* Na2LiInBr4 (Cmcm): r2SCAN+rVV10 electric field gradient (EFG) V_zz at sodium nuclei 0.24 ×10²¹ V/m², electric field gradient asymmetry η at the sodium nucleus 0.25, size of the Na NMR quadrupolar coupling C_Q 0.597 MHz, highest nuclear quadrupole resonance frequency of sodium 0.301 MHz, electric field gradient (EFG) V_zz at lithium nuclei -0.008 ×10²¹ V/m², electric field gradient asymmetry η at the lithium nucleus 0.55
* BiMgIrO6 (P-31c): HSE06 maximum absolute site-projected moment within Ir spheres 0.95 μ_B
* La5As4S (Immm, No. 71): r2SCAN+rVV10 imaginary part of the interband dielectric function at 3 eV 7.0, imaginary part of the interband dielectric function at 5 eV 7.2
* AuRh2Y6Te3 (C2/m, No. 12): r2SCAN+rVV10 Y 4d orbital occupancy per atom 2.0, occupied Y 4d band center relative to the Fermi level -2.57 eV, Rh 4d orbital occupancy per atom 8.5, occupied Rh 4d band center relative to the Fermi level -2.50 eV, Au 5d orbital occupancy per atom 9.6, occupied Au 5d band center relative to the Fermi level -5.35 eV